Calculated properties

| compound | symmetry | case | functional | remark | classical capture barrier from the configuration-coordinate curves (electron capture at charge -2) [eV] | Marcus capture barrier (electron capture at charge -2) [eV] | Marcus capture barrier (hole capture at charge -3) [eV] |
|---|---|---|---|---|---|---|---|
| β-Si3N4 | P63/m | interstitial N, net spin 1 μB at charge -2 and 0 μB at charge -3, in a metastable form at charge -2 | HISS | one charge is never the lowest (negative U); an unsure charge correction; such barriers missed their lab check, and real ones can be far lower | 2.09 | 2.19 | 0.59 |